Simulation summary

According to HSE06-D3(BJ)//r2SCAN+rVV10, the reaction O-H* + O-Y(OH)2* → (O)2Y(OH)* + H2O (condensation; following O-H* + YCp3 → O-Y(C5H5)2* + CpH and then O-Y(C5H5)2* + H2O → O-Y(C5H5)(OH)* + CpH and then O-Y(C5H5)(OH)* + H2O → O-Y(OH)2* + CpH; the grafted Y is bonded to one O and two OH of the surface) on hydroxylated α-Al2O3(0001), with 15.3 bridging OH per nm² (1.37 nm² cell) has a calculated thin-slab E_g including surface states prior to reaction of 5.43 eV, a vacuum-referenced highest occupied level of the unreacted slab of -6.37 eV, a pre-reaction slab LUMO (vs. vacuum) of -0.95 eV, a calculated band gap E_g of the thin slab with surface states at the transition-state geometry of 5.49 eV, a calculated E_LUMO − E_HOMO of the thin slab after the step (surface states counted, any volatile product removed) of 5.44 eV and a position of the slab's highest filled level on the vacuum scale following the reaction and release of any volatile product of -6.47 eV.
At the HSE06-D3(BJ)//r2SCAN+rVV10 level, the reaction O-SiMe2(NMe2)* + O → O-SiOMe(NMe2)* + Me (ligand's substitution by a radical; following O-H* + SiMe2(NMe2)2 → O-SiMe2(NMe2)* + HNMe2; the grafted Si is bonded to one O of the surface) on (101)-oriented alpha-cristobalite SiO2 with a silanol number of 4.9 OH/nm2 (all single silanols) (1.63 nm² cell) shows a calculated thin-slab E_g including surface states prior to reaction of 5.95 eV, a vacuum-referenced highest occupied level of the unreacted slab of -6.82 eV, a pre-reaction slab LUMO (vs. vacuum) of -0.87 eV, a calculated E_LUMO − E_HOMO of the thin slab after the step (surface states counted, any volatile product removed) of 2.77 eV, a position of the slab's highest filled level on the vacuum scale following the reaction and release of any volatile product of -7.64 eV and a slab ε_LUMO referenced to the vacuum level (after the step, any evolved gas removed) of -4.87 eV.
At the r2SCAN+rVV10 level, the etch step (*Si)2SiBr2 + Br2(g) → (*Si)SiBr3 + *SiBr (Br2 breaking the Si-Si back bond; once the site has reacted with 1 HBr) on Si(100)-(2×1), with one H on each dimer atom (1.18 nm² cell) (remark: its k-points omit Γ, so the gap may be too wide) shows a calculated E_g of the thin slab before reaction, surface states included of 1.73 eV and a calculated post-step slab gap (thin slab, incl. surface states, free of gaseous products) of 1.75 eV.
At the HSE06-D3(BJ)//r2SCAN+rVV10 level, the etch step *AlF + *N + HF(g) + H2O(g) → *AlF-F + *N-H + H2O(g), where F is shared with Al (HF splitting its H-F bond over AlF and N, with H2O as the proton's relay) on F/H-terminated AlN(10-10) (one F per surface Al, one H per surface N) (0.93 nm² cell) shows a calculated E_g of the thin slab before reaction, surface states included of 6.05 eV, a vacuum-aligned HOMO level of the starting slab of -9.18 eV, an E_LUMO (slab, before reaction, vs. vacuum) of -3.14 eV, a calculated post-step slab gap (thin slab, incl. surface states, free of gaseous products) of 6.03 eV, a highest occupied eigenvalue of the reacted slab, referenced to the vacuum level, with no gas-phase products present of -9.33 eV and a position of the slab's lowest empty electronic level after the step and loss of any gaseous product (vacuum level set to zero) of -3.30 eV.
At the HSE06-D3(BJ)//r2SCAN+rVV10 level, the etch step (*Si)2(*SiCl)GeCl + HCl(g) → (*Si)(*SiCl)GeCl2 + *SiH (HCl breaking the Ge-Si back bond) on chlorine-passivated Si0.5Ge0.5(100)-2×1 surface with a single Cl bonded to every dimer atom (at the Ge that starts bonded to Cl at 2.16, Si at 2.40, Si at 2.41 and Si at 2.46 Å, whose 2.41 Å bond breaks, 1.22 nm² cell) (remark: its k-points omit Γ, so the gap may be too wide; one random arrangement of the alloy) shows a calculated E_g of the thin slab before reaction, surface states included of 1.89 eV, a vacuum-aligned HOMO level of the starting slab of -6.59 eV, an E_LUMO (slab, before reaction, vs. vacuum) of -4.69 eV, a calculated energy gap E_g of the thin slab with its surface states at the transition state of 1.61 eV and a calculated HOMO–LUMO gap of the thin slab with the reaction products adsorbed, including surface states of 1.94 eV.
According to HSE06-D3(BJ)//r2SCAN+rVV10, the etch step (*Ge)(*GeH)2GeH + Br2(g) → (*Ge)(*GeH)GeHBr + *GeHBr (Br2 breaking the Ge-Ge chain bond) on Ge(110):H (1 H per top Ge) (1.36 nm² cell) (remark: its k-points omit Γ, so the gap may be too wide) has a calculated E_g of the thin slab before reaction, surface states included of 2.47 eV, a vacuum-aligned HOMO level of the starting slab of -5.13 eV, an E_LUMO (slab, before reaction, vs. vacuum) of -2.66 eV, a calculated post-step slab gap (thin slab, incl. surface states, free of gaseous products) of 2.27 eV, a highest occupied eigenvalue of the reacted slab, referenced to the vacuum level, with no gas-phase products present of -5.52 eV and a position of the slab's lowest empty electronic level after the step and loss of any gaseous product (vacuum level set to zero) of -3.25 eV.